Simulation summary

compound; symmetry; theory; linear specific heat coefficient at the r2SCAN level [mJ/(mol K²)]
tetragonal Rh3Be2; I4/mmm; r2SCAN with the coupling to phonons; 15.04
Zr3NiIr2Bi3; Imm2; r2SCAN with the coupling to phonons; 13.79
TiTaRu2; Fm-3m; r2SCAN with the coupling to phonons; 11.59
YAlGe; P63/mmc; r2SCAN with the coupling to phonons; 2.08
rhombohedral molybdenum triboride; R-3m; r2SCAN with the coupling to phonons; 1.33
tetragonal Rb2Nb4O5F2; I4/mmm; r2SCAN with the coupling to phonons; 5.69
orthorhombic ScMo2B4; Immm; r2SCAN with the coupling to phonons; 4.95
hexagonal ReZn; P-6m2; r2SCAN with the coupling to phonons; 3.42